PET-OMat-S+D3(BJ) (machine-learned potential) gives 4H-tin disulfide in No. 186 (sheared by +3.38% between the [1-100] and [0001] axes) an energy difference ΔE with respect to the unstrained lattice of 0.651 meV/atom and a shearing stress of 0.292 GPa.

r2SCAN+D3(BJ)-ATM gives ordered Cs0.5Rb0.5LiMgO2 in No. 8 (remark: doubtful: it includes the strain energy of another functional's geometry) a formation energy per atom of -2.13 eV atom⁻¹.

HISS gives ordered PbS0.2Se0.8 in No. 160 a calculated direct gap Eg,dir of 2.153 eV and a harmonic mean of the directional hole effective masses of 0.575 m_0.

DFT-HSE06 predicts that InAlGa2O6 in Cm has a mean separation ⟨d⟩ between aluminum and its 4 closest neighbors of 1.925 angstrom and a mean separation ⟨d⟩ between gallium and its 4 closest neighbors of 1.850 angstrom.

revTPSS gives Al3NiRu2 in No. 164 a N(E) within ~0.2 eV of EF of 0.231 states/eV per atom.

RS-DDH predicts that LuAsO4 (lutetium arsenate) in No. 125 has a calculated energy band gap of 6.02 eV.

DFT-HSE06 gives GaAuSe2O8 in No. 12 a lowest zone-centre optic mode frequency (negative when imaginary) of -83.41 cm^-1.

HSE03 predicts that InAgTe2O8 in No. 12 (fixed AgInSe2O8 cell) has a calculated direct gap Eg,dir of 1.591 eV.

r2SCAN+SOC predicts that Z phase (CrTaN) (under biaxial strain of -0.5% in the (100) plane) has an average volume per atom of 10.9 Å³ per atom.

DFT-r2SCAN predicts that Pd2WTi3 in No. 65 (1.5 GPa) (remark: without LO-TO splitting) has a maximum zone-center phonon frequency (no LO-TO splitting) of 265 cm^-1.

DFT-HSE06 predicts that CuRh2Zr in No. 225 (fixed NbRh2Cu cell) has a calculated energy band gap of 0.00 eV.

DFT-r2SCAN predicts that LaLu3S8 in P1 has an average volume per atom of 22.9 Å³ per atom.

r2SCAN+rVV10 predicts that Al3Rh in No. 63 (fixed AgAl3 cell) has a N(E) within ~0.2 eV of EF of 0.407 states/eV per atom.

LAK gives InSc2N3 in No. 164 an average volume per atom of 12.1 Å³ per atom.

DFT-HSE06 gives PdPtMg2 in No. 65 a formation energy per atom of -0.94 eV atom⁻¹.

PET-OMat-S (machine-learned potential) predicts that Ir7Ru in No. 225 has an average volume per atom of 14.4 Å³ per atom.

DFT-PBEsol predicts that HgMg3Te4 in Amm2 has a calculated direct gap Eg,dir of 0.917 eV.

DFT-HSE06 predicts that Hg2CdTe3 in No. 36 has a calculated energy band gap of 0.48 eV.

DFT (LDA) predicts that ordered ZnSe0.5Te0.5 in No. 31 (remark: doubtful: it includes the strain energy of another functional's geometry) has a formation energy per atom of -0.50 eV atom⁻¹.

BEEF-vdW gives Co2Si (dicobalt silicide) in No. 189 a N(E) within ~0.2 eV of EF of 0.770 states/eV per atom, a DOS spin polarization near EF of -50.75 % and a maximum site-projected spin moment of 1.155 Bohr magnetons.

WC gives Au4Mn in No. 12 (remark: not the ground state) a calculated energy band gap of 0.00 eV.

MACE-MPA-0 (machine-learned potential) predicts that AuAgCa2O4 in No. 12 has a formation energy per atom of -1.70 eV atom⁻¹.

MACE-MPA-0+D3(BJ) (machine-learned potential) gives Sc2S3 (scandium(III) sulfide) in No. 12 an average volume per atom of 20.5 Å³ per atom.

r2SCAN+rVV10 predicts that CaC2 (calcium carbide) in No. 136 has a D_calc of 2.074 g/cm³, a mean distance to the closest neighbouring atom of 1.661 angstrom, an a-axis lattice constant of 4.394 angstrom, a lattice parameter c of 5.317 angstrom and a mean distance between the calcium site and the 2 closest atoms of 2.482 angstrom. Measurements on CaC2 (I4/mmm) find a density of 2.222 g/cm³ (given as relative density).